Computed values

Formula; Space group; Case; Method; Result
Ga3In2N5; #119; -; r2SCAN; "unit-cell edge length a 3.307 Å; c lattice constant 23.68 Å"
AgPtF6; #148; Cl substitutional on F (ClF), 1 out of 24; r2SCAN; "unit-cell edge length a 5.134 Å; c lattice constant 14.77 Å; mean distance between the dopant and the closest atom 2.229 Å; ΔV/V (per-atom volumes) 2.973 %"
Al3B4N7; #160; C substitutional on N (CN) (site 2 of 7), C doping level: 14.3%; r2SCAN; "unit-cell edge length a 2.834 Å; c lattice constant 49.16 Å; doped-site bond distance d_avg, averaged over the 4 nearest neighbours 1.936 Å; ΔV/V (per-atom volumes) 3.726 %"
Zn9Pt2Y3; #12; -; r2SCAN; "unit-cell edge length a 13.64 Å; length of lattice vector b 8.850 Å; c lattice constant 4.229 Å"
AlGa4Cu; #140; -; r2SCAN; "unit-cell edge length a 6.267 Å; c lattice constant 10.03 Å"
Pb3SSe2; C2/c; Te substituting for S, 1 in 6; r2SCAN; "unit-cell edge length a 7.533 Å; length of lattice vector b 13.03 Å; c lattice constant 7.531 Å; doped-site bond distance d_avg, averaged over the 6 nearest neighbours 3.174 Å; ΔV/V (per-atom volumes) 1.598 %"
Ga2GeS; #122; Si substitutional on Ge (SiGe), 1 out of 8; r2SCAN; "unit-cell edge length a 5.579 Å; c lattice constant 11.31 Å; doped-site bond distance d_avg, averaged over the 4 nearest neighbours 2.380 Å; ΔV/V (per-atom volumes) -0.379 %"
TiZrB4; #191; Nb substitutional on Ti (NbTi), Nb doping level: 11.1%; r2SCAN; "unit-cell edge length a 3.100 Å; c lattice constant 6.798 Å; doped-site bond distance d_avg, averaged over the 12 nearest neighbours 2.415 Å; ΔV/V (per-atom volumes) 0.413 %"
Hf3GeO8; #121; Si substitutional on Ge (SiGe), 1 out of 4; r2SCAN; "unit-cell edge length a 4.972 Å; c lattice constant 10.43 Å; doped-site bond distance d_avg, averaged over the 4 nearest neighbours 1.668 Å; ΔV/V (per-atom volumes) -0.560 %"
Ir4ZrCaSi4; #123; -; r2SCAN; "unit-cell edge length a 4.023 Å; c lattice constant 9.900 Å"
Hf4GeC2Bi; #187; -; r2SCAN; "unit-cell edge length a 3.365 Å; c lattice constant 13.85 Å"
SnAg2SeTe2; #36; -; HSE06; "unit-cell edge length a 13.60 Å; length of lattice vector b 7.734 Å; c lattice constant 7.270 Å; calculated density 5.808 g/cm3; nearest-neighbor distance averaged over all atoms 2.687 Å; shortest interatomic distance 2.625 Å"